Simulation summary

| Compound | Space group | Theory | Result |
|---|---|---|---|
| GaBrCl | C2/m, #12 | r2SCAN+rVV10 | gap slope with pressure -58.1 meV/GPa; theoretical gap slope with log volume 0.66 eV; theoretical least direct gap slope with log volume 1.00 eV; hydrostatic bulk modulus 11.3 GPa |
| RbAl2F7 | P2/m, #10 | DFT-r2SCAN | distance to the next valence band 0.00 eV |
| Sc3ZrAl4 | Pmma, #51 | DFT-r2SCAN | net magnetic moment 0.00 μB/atom |
| CrRhTaO6 | P4_2nm, #102 | r2SCAN+U | mean Bader basin volume (Cr) 7.4 Å³; mean Bader basin volume (Rh) 11.0 Å³; mean Bader basin volume (Ta) 9.0 Å³; mean Bader basin volume (O) 11.5 Å³ |
| C9H6F3N | P2_1/c, #14 | r2SCAN+rVV10 | electrons per atom (filled shells, F 2p) 5.3; band centre from the valence band top (filled shells, F 2p) -5.49 eV |
| BaSrCa2 | Cmcm | DFT-r2SCAN | plasma frequency 1.38 eV; rms Fermi velocity 2.54 ×10⁵ m/s; resistivity times mean free path 77.6 ×10⁻¹⁶ Ω m²; lowest plasma frequency 0.98 eV; highest plasma frequency 1.89 eV; resistivity times mean free path along best axis 42.5 ×10⁻¹⁶ Ω m² |
| Ba2GaNbO6 | R-3m, #166 | DFT-HSE06 | theoretical least direct gap 4.63 eV; theoretical band gap with spin-orbit coupling 4.63 eV |
| SrAuSn | Pnma | DFT-r2SCAN | plasma frequency 2.38 eV; rms Fermi velocity 4.33 ×10⁵ m/s; resistivity times mean free path 42.7 ×10⁻¹⁶ Ω m²; lowest plasma frequency 1.31 eV; highest plasma frequency 3.00 eV; resistivity times mean free path along best axis 26.3 ×10⁻¹⁶ Ω m² |
| Na2Rh2SnO6 | C2/m | DFT-r2SCAN | volume 12.2 Å³/atom |
| BaPt2Sb2 | C2/m, #12 | r2SCAN+rVV10 | mean Bader charge (Ba) 1.33 e; mean Bader charge (Pt) -0.92 e; mean Bader charge (Sb) 0.25 e |
| V2MnIr3 | Cmmm | DFT-r2SCAN | plasma frequency 4.67 eV; rms Fermi velocity 4.44 ×10⁵ m/s; resistivity times mean free path 10.9 ×10⁻¹⁶ Ω m²; lowest plasma frequency 3.63 eV; highest plasma frequency 5.30 eV; resistivity times mean free path along best axis 8.58 ×10⁻¹⁶ Ω m² |
| La2RuSi3 | Fmmm | DFT-r2SCAN | interband ε2 (0.5 eV) 56; interband ε2 (0.75 eV) 36; interband ε2 (1 eV) 25; interband ε2 (1.25 eV) 20; interband ε2 (1.5 eV) 18; interband ε2 (2 eV) 16 |
| LiBa2Cu3O6 | Fmmm, #69 | DFT-r2SCAN | electron mass (along c) 0.81 m_e; electron mass (along b) 1.6 m_e; electron mass (along a) 33 m_e |
| ZrRuAu2 | P4/mmm, #123 | DFT-r2SCAN | mean Bader basin volume (Zr) 12.5 Å³; mean Bader basin volume (Ru) 17.4 Å³; mean Bader basin volume (Au) 18.8 Å³ |
| Ti4CrGe3 | I4/mcm | DFT-r2SCAN | nearest neighbours (Cr–Cr) 2.50 Å; nearest neighbours (Ge–Ge) 2.50 Å; nearest neighbours (Cr–Ge) 2.55 Å; nearest neighbours (Ti–Ge) 2.65 Å |
| C28H20Br2HgN8O2 | P-1, #2 | r2SCAN+rVV10 | formation energy -0.07 eV/atom |
| Rb3Cu2Br2Cl5 | I4/mmm, #139 | r2SCAN+rVV10 | volume 25.8 Å³/atom |
| ordered VW2.5Mo2.5 | C2/m, #12 | DFT-r2SCAN | elastic constant (C46) 17.5 GPa |
| Ca3Ag6Sn5 | Immm, #71 | DFT-r2SCAN | colour CIELAB (L*) 80; colour CIELAB (a*) -3; colour CIELAB (b*) 2; colour CIELAB (C*) 4 |
| C7H8ClCuN3O2 | P-1, #2 | DFT-HSE06 | theoretical least direct gap 3.53 eV |
| Sc3SiTe2 | C2/m, #12 | DFT-r2SCAN | elastic constant (C44) 53.1 GPa; elastic constant (C55) 53.4 GPa; elastic constant (C66) 45.5 GPa; elastic constant (C15) -13.8 GPa; elastic constant (C25) 14.3 GPa; elastic constant (C35) -0.1 GPa |
| ordered Mg7Ga0.5Al0.5 | P-6m2, #187 | DFT-r2SCAN | shear modulus 21.6 GPa; Young's modulus 55.6 GPa; Poisson ratio 0.28; density 2.11 g/cm³; hydrostatic bulk modulus 42.9 GPa; universal anisotropy index 0.14 |
| In10SnS14 | Pm | DFT-r2SCAN | distance to the next valence band 0.08 eV |
| Co2NiPt | I-4m2, #119 | DFT-r2SCAN | states at Fermi level with spin-orbit coupling 0.72 per eV per atom; cohesive energy with spin-orbit coupling 4.83 eV/atom |
| PuRuB4 | Cmmm, #65 | DFT-r2SCAN | mean Bader charge (Pu) 1.56 e; mean Bader charge (Ru) 0.07 e; mean Bader charge (B) -0.41 e |
| Sr2PdZn | R3m, #160 | r2SCAN+rVV10 | unscreened plasma energy of free electrons 4.10 eV; least unscreened plasma energy over polarisations 3.94 eV; lowest plasmon 5.32 eV; plasmonic quality −ε1/ε2 at 633 nm 1.3; sunlight absorbed by an opaque piece 35 %; daylight through a 10 nm film 55 % |
| RhPd | P3m1 | DFT-r2SCAN | absorption of a small sphere in water (400 to 700 nm) 8.5 μm²/μm³; absorption of a small sphere in water (700 to 1350 nm) 1.8 μm²/μm³ |
| C13H9AgN4O3 | Cc, #9 | r2SCAN+rVV10 | electrons per atom (filled shells, N 2p) 3.0; band centre from the valence band top (filled shells, N 2p) -5.37 eV; electrons per atom (filled shells, H 1s) 0.7; band centre from the valence band top (filled shells, H 1s) -6.19 eV |
| C12H24Ba2Cl2N4NiO18 | P-1, #2 | DFT-HSE06 | theoretical band gap 3.83 eV |
| RbK2AcCl6 | P21/c | r2SCAN+rVV10 | mean Bader basin volume (Rb) 28.0 Å³; mean Bader basin volume (K) 22.2 Å³; mean Bader basin volume (Ac) 24.4 Å³; mean Bader basin volume (Cl) 38.4 Å³ |
| SrTeSe2 | P1 | r2SCAN+rVV10 shifted to the HSE06 gap | refractive index at long wavelengths 3.50; electronic permittivity 12.3; refractive index at 589 nm 3.26; birefringence at long wavelengths 1.395; birefringence at 589 nm 2.126; onset of direct absorption at 1 per μm 1.20 eV |
| CsK2InCl6 | R3 | r2SCAN+rVV10 | volume 33.5 Å³/atom |